Calculated properties

1. Sc₂HfPd (P4/mmm), on the lattice of Sc2HfCu: DFT-HSE06 density of states within about 0.2 eV of the Fermi level 0.840 states/eV per atom, mean Fermi velocity 3.569 10⁵ m/s
2. La₃CoSn (Pm3̄m), +1.6% biaxial strain in the (111) plane: DFT (LDA) density of states within about 0.2 eV of the Fermi level 0.772 states/eV per atom, energy relative to the unstrained cell 4.829 meV/atom, mean in-plane stress, positive in tension 1.696 GPa
3. VMoSiGe (Pmm2): LDA (VWN) density of states within about 0.2 eV of the Fermi level 0.672 states/eV per atom
4. Co₃Ge (Pm3̄m): DFT (LDA) density of states within about 0.2 eV of the Fermi level 1.544 states/eV per atom, mean Fermi velocity 1.774 10⁵ m/s, spin polarisation near the Fermi level -35.85 %, largest spin moment on one atom 0.379 μB
5. dihafnium sulfide (Hf₂S) (P3̄m1): r²SCAN-L density of states within about 0.2 eV of the Fermi level 0.264 states/eV per atom, mean Fermi velocity 4.962 10⁵ m/s
6. TiWPtAl₃ (Amm2): DFT (LDA) density of states within about 0.2 eV of the Fermi level 0.368 states/eV per atom
7. Cu₃PtGa₄ (P4/mmm), on the lattice of Ir3PtGa4: HISS+SOC density of states within about 0.2 eV of the Fermi level 0.242 states/eV per atom
8. NbRuIrCo (Pmmm): DFT-PBEsol density of states within about 0.2 eV of the Fermi level 0.842 states/eV per atom, mean Fermi velocity 4.121 10⁵ m/s, shear modulus (Hill average) 160.7 GPa, Young's modulus (Hill average) 409.0 GPa, Poisson's ratio (Hill average) 0.272, longitudinal speed of sound in a polycrystal 6.138 km/s
9. LiCaRuGa3 (R3m): DFT-r2SCAN density of states within about 0.2 eV of the Fermi level 0.580 states/eV per atom
10. Ge7C (Cm): DFT-PBEsol density of states within about 0.2 eV of the Fermi level 0.076 states/eV per atom
11. Y₂Zr₂GeSi (P4mm): DFT-HSE06 density of states within about 0.2 eV of the Fermi level 0.526 states/eV per atom
12. BaSrCu₂P₂ (P3̄m1): DFT-PBEsol density of states within about 0.2 eV of the Fermi level 0.216 states/eV per atom, shear modulus (Hill average) 44.21 GPa, Young's modulus (Hill average) 109.8 GPa, elastic constant C11 142.8 GPa, elastic constant C12 34.92 GPa, elastic constant C13 45.66 GPa
13. Ir₂RhZn (I4̄m2): r²SCAN-L density of states within about 0.2 eV of the Fermi level 0.621 states/eV per atom, mean Fermi velocity 4.123 10⁵ m/s
14. PdNiGe (P4/nmm): SCAN density of states within about 0.2 eV of the Fermi level 0.158 states/eV per atom
15. Nb2IrCo3 (R-3m), on the lattice of Zr2IrCo3: DFT-r2SCAN density of states within about 0.2 eV of the Fermi level 0.874 states/eV per atom, spin polarisation near the Fermi level -15.15 %, largest spin moment on one atom 1.786 μB
16. Cu8Ga (I4/mmm): DFT-HSE06 density of states within about 0.2 eV of the Fermi level 0.242 states/eV per atom